First-principles data

In$_2$O$_3$(111) (bixbyite, initially clean) + 2.3 H(ads) per nm², cell area 1.78 nm²
functional: r2SCAN+rVV10
remark: electrons probably enter the slab's conduction band, so it's sensitive to the cell and method; from a provisional projection
back-bond strength as mean ICOHP before modification, O–In bonds that stay intact at surface O bonding to 1 added H: -4.16 eV
mean ICOHP per intact O–In back bond in the modified surface, surface O carrying 1 added H: -2.56 eV

a-In–Ga–Zn–O with cation ratio In:Ga:Zn = 2:1:2, H atom (of a hydroxyl; nearest O at 0.976 and 2.31 Å; its O has Zn at 2.03 Å (which has 5 O), Zn at 2.10 Å (4 O), In at 2.23 Å (5 O)) at interstitial H (charge +1; as a hydroxyl; nearest metals Zn at 2.5 Å, Zn at 2.6 Å, In at 2.8 Å, Zn at 2.9 Å and Zn at 3.0 Å)
functional: LAK on r2SCAN geometries
remark: such values missed their lab check, which had only other elements; a learned potential made the glass
electric quadrupole coupling constant C_Q of the ²H nucleus: 0.271 MHz
asymmetry η$_Q$ of the quadrupole coupling tensor: 0.02